{"formula": "InAuNb", "sg": "P6_3/mmc, hexagonal", "xc": "PET-MAD-S 1.6 (machine-learned potential)", "ΔEf [eV atom⁻¹]": -0.08}